Simulation summary

Compound; Space group; System; Theory; Remark; Result
ZrSeTe; P-6m2; Sb substituting for Se, 1 in 8; DFT (LDA); doubtful: it includes the strain energy of another functional's geometry; substitutional energy 1.78 eV
orthorhombic K₂AgTaS₄(010); Fddd; 16.9 Å thick layer; PET-OMat-S (machine-learned potential); -; specific surface energy 0.18 J m-2
cubic calcium hydride (CaH₂); Fm-3m; (110) face, 5.7 Å thick layer; DFT (r2SCAN); -; CBM depth below vacuum 1.49 eV
R8 germanium; -; Sn substitutional (site 1 of 2), 6.25% Sn doping; DFT-PBEsol; -; "cell parameter a 9.970 Å; c 5.900 Å; average of the 4 shortest interatomic distances from the doping site 2.656 Å; ΔV_atom/V_atom 2.837 %"
trigonal Mg₃SSe₂(11-20); P3m1; 8.3 Å thick layer; DFT-PBEsol; -; CBM depth below vacuum 3.44 eV
cubic CaHfIrZn; F-43m; neutral Ca-on-Zn antisite, supercell size: 32 atoms, reference: pure elements; DFT (LDA); doubtful: it includes the strain energy of another functional's geometry; E_form 1.43 eV
TaN; P63/mmc; (10-10) surface, 7.5 Å film; vdW-DF-C09; doubtful: it includes the strain energy of another functional's geometry; specific surface energy 2.90 J m-2
B4AsN3; P-43m; -; DFT-PBEsol; -; "density 4.325 g/cm³; mean nearest-neighbour distance 1.688 Å; cell parameter a 3.947 Å; average nearest-neighbor distance around As (CN = 4) 1.877 Å; average nearest-neighbor distance around N (CN = 4) 1.661 Å"